Calculated properties

[DFT (PBEsol)] Ag4Pt5 [I4/mmm]: electronic density of states near the Fermi level (within about 0.4 eV) = 0.930 states/eV per atom, Hill shear modulus = 56.50 GPa, Young's modulus E in the Hill approximation = 154.8 GPa, elastic stiffness c11 = 303.6 GPa, elastic stiffness c12 = 125.5 GPa, elastic stiffness c13 = 168.3 GPa